Calculated properties

formula; symmetry; functional; result
C4H6K2MoO11; P21, no. 4; r2SCAN+U+rVV10; "3p-projected electron count per K site in the occupied bands 6.0; centre of gravity of the occupied K 3p states with respect to the top of the valence band -11.58 eV; 4d-projected electron count per Mo site in the occupied bands 3.3; centre of gravity of the occupied Mo 4d states with respect to the top of the valence band -4.39 eV; 1s-projected electron count per H site in the occupied bands 0.5; centre of gravity of the occupied H 1s states with respect to the top of the valence band -5.97 eV"
RhGaCa2O6; P21/c, no. 14; DFT (r2SCAN); "2p-projected electron count per O site in the occupied bands 5.0; centroid of the occupied O 2p PDOS (EF = 0) -2.93 eV"
Hf3Ti3In2; Pmmm; DFT (r2SCAN); "5p-projected electron count per In site in the occupied bands 2.6; centroid of the occupied In 5p PDOS (EF = 0) -2.68 eV"
Tl6TaVS8; P-43m; r2SCAN+rVV10; "6s-projected electron count per Tl site in the occupied bands 1.8; centre of gravity of the occupied Tl 6s states with respect to the top of the valence band -3.57 eV; 6p-projected electron count per Tl site in the occupied bands 1.0; 5d-projected electron count per Ta site in the occupied bands 3.6; 3d-projected electron count per V site in the occupied bands 3.7; centre of gravity of the occupied V 3d states with respect to the top of the valence band -1.72 eV"
PaCs3Te8; I-42m, no. 121; r2SCAN+rVV10; "5p-projected electron count per Cs site in the occupied bands 6.0; centre of gravity of the occupied Cs 5p states with respect to the top of the valence band -8.70 eV; 6d-projected electron count per Pa site in the occupied bands 3.0; 5f-projected electron count per Pa site in the occupied bands 1.7; centre of gravity of the occupied Pa 5f states with respect to the top of the valence band -1.24 eV; 5s-projected electron count per Te site in the occupied bands 1.8"
NpOCl4; I4/m, no. 87; r2SCAN+rVV10; "6d-projected electron count per Np site in the occupied bands 1.8; centre of gravity of the occupied Np 6d states with respect to the top of the valence band -2.68 eV; 5f-projected electron count per Np site in the occupied bands 3.7; centre of gravity of the occupied Np 5f states with respect to the top of the valence band -1.18 eV; 2p-projected electron count per O site in the occupied bands 4.3; centre of gravity of the occupied O 2p states with respect to the top of the valence band -3.01 eV"
orthorhombic barium germanate; -; DFT (r2SCAN); "5p-projected electron count per Ba site in the occupied bands 5.9; centre of gravity of the occupied Ba 5p states with respect to the top of the valence band -9.93 eV; 4s-projected electron count per Ge site in the occupied bands 0.6; centre of gravity of the occupied Ge 4s states with respect to the top of the valence band -6.34 eV; 4p-projected electron count per Ge site in the occupied bands 1.0; centre of gravity of the occupied Ge 4p states with respect to the top of the valence band -3.30 eV"
Ba3Zn2In3; Cmcm; DFT (r2SCAN); "5p-projected electron count per In site in the occupied bands 3.1; centroid of the occupied In 5p PDOS (EF = 0) -1.44 eV"
NbRh6In5; Cmmm; DFT (r2SCAN); "5p-projected electron count per In site in the occupied bands 2.1; centroid of the occupied In 5p PDOS (EF = 0) -4.13 eV"
elpasolite-type N2H8NaAlF6; -; DFT (r2SCAN); "3p-projected electron count per Al site in the occupied bands 0.5; centre of gravity of the occupied Al 3p states with respect to the top of the valence band -2.55 eV; 2p-projected electron count per N site in the occupied bands 4.2; centre of gravity of the occupied N 2p states with respect to the top of the valence band -5.58 eV; 1s-projected electron count per H site in the occupied bands 0.4; centre of gravity of the occupied H 1s states with respect to the top of the valence band -5.60 eV"
PtMn4Nb; F-43m, no. 216; DFT (r2SCAN); "4d-projected electron count per Nb site in the occupied bands 4.4; centroid of the occupied Nb 4d PDOS (EF = 0) -2.40 eV; 3d-projected electron count per Mn site in the occupied bands 5.8; centroid of the occupied Mn 3d PDOS (EF = 0) -2.55 eV; 5d-projected electron count per Pt site in the occupied bands 8.9; centroid of the occupied Pt 5d PDOS (EF = 0) -3.77 eV"
Ba2TlNaBr6; R3, no. 146; r2SCAN+rVV10; "6s-projected electron count per Tl site in the occupied bands 2.0; centre of gravity of the occupied Tl 6s states with respect to the top of the valence band -3.17 eV; 6p-projected electron count per Tl site in the occupied bands 0.9; 5p-projected electron count per Ba site in the occupied bands 6.0; centre of gravity of the occupied Ba 5p states with respect to the top of the valence band -11.66 eV; 4p-projected electron count per Br site in the occupied bands 5.7"
Al6Ga2Cu; Immm, no. 71; DFT (r2SCAN); "3d-projected electron count per Cu site in the occupied bands 9.7; centroid of the occupied Cu 3d PDOS (EF = 0) -4.74 eV; 4s-projected electron count per Ga site in the occupied bands 1.0; centroid of the occupied Ga 4s PDOS (EF = 0) -7.77 eV; 4p-projected electron count per Ga site in the occupied bands 2.6; centroid of the occupied Ga 4p PDOS (EF = 0) -4.05 eV"
Al2Fe2Mn2CrW; P-4m2, no. 115; DFT (r2SCAN); "5d-projected electron count per W site in the occupied bands 5.2; centroid of the occupied W 5d PDOS (EF = 0) -2.84 eV; 3d-projected electron count per Cr site in the occupied bands 5.0; centroid of the occupied Cr 3d PDOS (EF = 0) -2.75 eV; 3d-projected electron count per Mn site in the occupied bands 5.7; centroid of the occupied Mn 3d PDOS (EF = 0) -2.92 eV"
Y6Ir5Cu; Immm; DFT (r2SCAN); "4d-projected electron count per Y site in the occupied bands 2.1; centroid of the occupied Y 4d PDOS (EF = 0) -2.76 eV; 5d-projected electron count per Ir site in the occupied bands 8.1; centroid of the occupied Ir 5d PDOS (EF = 0) -2.55 eV; 3d-projected electron count per Cu site in the occupied bands 9.7; centroid of the occupied Cu 3d PDOS (EF = 0) -3.12 eV"
C7H5BrO2; P21/c, no. 14; r2SCAN+rVV10; "2p-projected electron count per C site in the occupied bands 2.7; centre of gravity of the occupied C 2p states with respect to the top of the valence band -4.47 eV; 1s-projected electron count per H site in the occupied bands 0.6; centre of gravity of the occupied H 1s states with respect to the top of the valence band -5.68 eV; 2p-projected electron count per O site in the occupied bands 4.7; centre of gravity of the occupied O 2p states with respect to the top of the valence band -3.95 eV"
SrPd2Ag2Al; Cmmm; DFT (r2SCAN); "4d-projected electron count per Pd site in the occupied bands 9.5; centroid of the occupied Pd 4d PDOS (EF = 0) -2.79 eV; 4d-projected electron count per Ag site in the occupied bands 9.8; centroid of the occupied Ag 4d PDOS (EF = 0) -5.41 eV; 3p-projected electron count per Al site in the occupied bands 2.5; centroid of the occupied Al 3p PDOS (EF = 0) -3.08 eV"
IrMnLaSi2; I-4m2, no. 119; DFT (r2SCAN); "5d-projected electron count per La site in the occupied bands 2.4; centroid of the occupied La 5d PDOS (EF = 0) -2.95 eV; 4f-projected electron count per La site in the occupied bands 0.2; centroid of the occupied La 4f PDOS (EF = 0) -2.27 eV; 3d-projected electron count per Mn site in the occupied bands 5.6; centroid of the occupied Mn 3d PDOS (EF = 0) -3.02 eV"
ZrAs2Se; P4mm, no. 99; r2SCAN+rVV10; "4d-projected electron count per Zr site in the occupied bands 2.9; 4s-projected electron count per As site in the occupied bands 1.7; centroid of the occupied As 4s PDOS (EF = 0) -10.61 eV; 4p-projected electron count per As site in the occupied bands 3.3; 4p-projected electron count per Se site in the occupied bands 4.6; centroid of the occupied Se 4p PDOS (EF = 0) -3.25 eV"
PuKRbF6; P-31c, no. 163; r2SCAN+U; "4p-projected electron count per Rb site in the occupied bands 6.0; centre of gravity of the occupied Rb 4p states with respect to the top of the valence band -8.38 eV; 3p-projected electron count per K site in the occupied bands 6.0; centre of gravity of the occupied K 3p states with respect to the top of the valence band -11.17 eV; 6d-projected electron count per Pu site in the occupied bands 1.1; centre of gravity of the occupied Pu 6d states with respect to the top of the valence band -3.61 eV"
C19H15BrO3; P-1, no. 2; r2SCAN+rVV10; "4p-projected electron count per Br site in the occupied bands 5.0; centre of gravity of the occupied Br 4p states with respect to the top of the valence band -2.14 eV"
PtRuMg4La2; Amm2, no. 38; DFT (r2SCAN); "5d-projected electron count per Pt site in the occupied bands 9.2; centroid of the occupied Pt 5d PDOS (EF = 0) -3.47 eV"
Ba8BiP4; C2/m; r2SCAN+rVV10; "5p-projected electron count per Ba site in the occupied bands 6.0; centroid of the occupied Ba 5p PDOS (EF = 0) -13.86 eV; 6s-projected electron count per Bi site in the occupied bands 1.9; centroid of the occupied Bi 6s PDOS (EF = 0) -9.79 eV; 6p-projected electron count per Bi site in the occupied bands 4.9; centroid of the occupied Bi 6p PDOS (EF = 0) -1.18 eV"
Pb3SbBr3; P21/m, no. 11; r2SCAN+rVV10; "6s-projected electron count per Pb site in the occupied bands 1.9; centre of gravity of the occupied Pb 6s states with respect to the top of the valence band -7.96 eV; 6p-projected electron count per Pb site in the occupied bands 1.6; 5s-projected electron count per Sb site in the occupied bands 1.6; centre of gravity of the occupied Sb 5s states with respect to the top of the valence band -8.78 eV; 5p-projected electron count per Sb site in the occupied bands 3.7"